Crystal  Symmetry  Functional  net magnetic moment μ [μB/atom]
C1 I2 Lu2  #166  r2SCAN+D4  0.00